compound, symmetry, system, experiment, theory, remark, result
Ti8Ru5Ir, P1, -, -, PET-OMat-S (machine-learned potential), -, transverse sound velocity vt of the polycrystalline aggregate 3.159 km/s; Debye temperature derived from elastic moduli 427.0 K
barium zinc oxide, Cmcm, "neutral missing Zn atom, 32-atom cell, from the pure elements", -, GGA-PBEsol, doubtful, defect formation energy 4.41 eV
TiPt4Se8Te2, P3m1, -, -, r2SCAN+D3(BJ), -, density of states within about 0.4 eV of the Fermi energy 0.344 states/eV per atom; electron spin polarization in an energy window around EF 13.79 %; largest local magnetic moment (spin contribution) 0.174 μ_B
(100)-oriented LaScTiIr2 surface, I-4m2, 6.4 Å film, -, r2SCAN meta-GGA, -, density of states within about 0.2 eV of the Fermi energy 0.780 states/eV per atom
Nb5S2, P-1, "neutral interstitial S, 28-atom cell, S-rich", -, HSE06 hybrid DFT, doubtful: it includes the strain energy of another functional's geometry, defect formation energy -0.56 eV
(010)-oriented CoFe2Se4 surface, C2/m, 8.7 Å film, -, r2SCAN meta-GGA, doubtful: it includes the strain energy of another functional's geometry, surface energy per unit area 0.43 J m⁻²
TiAuAl, I4mm, -, -, r2SCAN meta-GGA, -, volume per atom 16.2 Å³ per atom
Ta3Mo5, I4mm, "neutral missing Mo atom (site 4 of 4), 32-atom cell", -, MGGAC, -, density of states within about 0.4 eV of the Fermi energy 0.645 states/eV per atom
MgZnMo2N4, P-3m1, "O substitutional on N (next to 3 Mg and 3 Mo), 1 in 16", -, r2SCAN meta-GGA, -, energy of substitution -1.07 eV
Sr2AgGe2, C2/m, -, -, MACE-MPA-0 (machine-learned potential), -, bulk modulus K 29 GPa
Hf2ZrTiSe8, P2, "2D sheet, 2 layers", -, rev-vdW-DF2, -, electron affinity 5.46 eV
GeAs2Te4, C2/m, -, -, HSE12, -, calculated electronic band gap 0.55 eV
(001)-oriented body-centered cubic vanadium metal surface, -, 10.4 Å film, "V (bcc, Im-3m): mean surface energy = 2.5 J/m²", DFT-LDA, doubtful: it includes the strain energy of another functional's geometry, surface energy per unit area 2.84 J m⁻²
Hf2Zr2NbN5, Imm2, "(010) surface, 6.8 Å film", -, r2SCAN meta-GGA, -, surface energy per unit area 1.57 J m⁻²
CrPd2O6, C2/m, -, -, PBEsol+DMFT, -, calculated electronic band gap 0.00 eV
Sc2ZrN2, R-3m, "(11-20) surface, 11.2 Å film", -, r2SCAN meta-GGA, -, density of states within about 0.2 eV of the Fermi energy 0.585 states/eV per atom
Zr3TiW2Si4, Amm2, -, -, r2SCAN meta-GGA, -, mean separation ⟨d⟩ between zirconium and its 6 closest neighbors 2.735 angstrom
(100)-oriented ZrTiGeSi3 surface, C2, 6.5 Å film, -, WC, doubtful: it includes the strain energy of another functional's geometry, surface energy per unit area 1.82 J m⁻²
CsLaIn2Br6, R3, "neutral missing Cs atom, 40-atom cell, from the pure elements", -, GGA-PBEsol, -, defect formation energy 3.32 eV
wadsleyite (Mg2SiO4), Imma, "Zn substituting for Si, 1 in 4", -, GGA-PBEsol, -, cell spin magnetic moment 2 μ_B; largest local magnetic moment (spin contribution) 0.357 μ_B
MnFe3Co3, R3m, -, -, r2SCAN meta-GGA, doubtful, heat of formation 0.08 eV atom⁻¹
Hf2Mn3Ga, R-3m, "neutral antisite Hf on the Mn sublattice, 24-atom cell, from the pure elements", -, GGA-PBEsol, -, defect formation energy 1.18 eV
In3Se4, R-3m, -, -, r2SCAN+D3(BJ)-ATM+SOC, doubtful: it includes the strain energy of another functional's geometry, heat of formation -0.66 eV atom⁻¹
HgAs2, P-3m1, "(11-20) surface, 7.4 Å film", -, optB88-vdW, -, electron affinity 3.85 eV